Simulation summary

- Rh₄NiZn [C2/m], (010)-oriented surface, 11.8 Å slab: LDA work function Φ 4.5 eV